First-principles data

Co2Ag2Cu (C2/m), (001) surface, 16.6 Å film by HSE12s (remark: doubtful) → work function 4.09 eV
Ag2 Al1 (#189), neutral Al(Ag) defect (12-fold site), simulation box of 27 atoms by DFT (r2SCAN) → mean outward shift of the defect site's first shell of neighbours -0.009 Å, largest shift of a host atom 0.059 Å